Simulation summary

Compound & Space group & Method & Result \\
\hline
Ni-Pd compound NiPd2 & C2/m, #12 & r²SCAN & magnetization 0.45 T; spin polarization P at the Fermi energy -61 % \\
Mn-Co-Ru compound Mn6Co5Ru & Immm, #71 & r²SCAN & magnetization 1.92 T; spin polarization P at the Fermi energy 83 % \\
C4H6N14Ni & P-1, #2 & r2SCAN+rVV10 & magnetization 0.096 T \\
Mn3Si (manganese silicide) & Pmmn, #59 & r²SCAN & magnetization 0.48 T; spin polarization P at the Fermi energy 5 % \\
RhIrAsO6 & P-31c, #163 & r²SCAN & magnetization 0.12 T; spin polarization P at the Fermi energy -73 % \\
Sr-Ca-Pd compound Sr2Ca6Pd & Fm-3m, #225 & r²SCAN & magnetization 0.039 T; spin polarization P at the Fermi energy -6 % \\
Li2SrPuBr8 (lithium strontium plutonium bromide) & P-1, #2 & r2SCAN+U & magnetization 0.12 T \\
Ti5CoNi4 & P4/mmm & r²SCAN & magnetization 0.097 T; spin polarization P at the Fermi energy -15 % \\